Simulation summary

PBEsol run on Si: the Si(001) surface with 1 Ge, 1 O, 1 Si and 3 H added, structure 4da60a finished: energy relative to the starting structure = -3.64 eV